CsLa2CuSe4 in Cmcm; DD-r²SCANH with spin-orbit coupling; calculated band gap: 2.13 eV
As1 Hf2 Te2 in R3̄m, (0001) face; r²SCAN+D4; surface energy: 0.13 J/m2
ordered Ga₀.₂Al₀.₈Sb in Imm2, (100) face; the study of adsorption in HSE06 (starting from r²SCAN+rVV10's structures); adsorption energy of H by HSE06: 0.52 eV
O8 Sr2 Zr3 in C2/m; DFT (r2SCAN); calculated band gap: 4.43 eV